First-principles data

At the MACE-MPA-0 (machine-learned potential) level, GaBP₂ (space group P3m1) shows a lowest Γ-point phonon frequency excluding acoustic modes (imaginary reported as negative) of 120.7 cm⁻¹.

At the DFT (PBE) level, Ge incorporated on the B sublattice (Ge_B) (site 4 of 6) in B₃N₂P (space group Cm) (sublattice concentration 1/18) shows a unit cell dimension a of 10.65 Å, a b of 2.798 Å, a c lattice constant of 6.807 Å, an average nearest-neighbor distance at the doped site of 1.839 Å and a volumetric strain based on volume per atom of 4.298 %.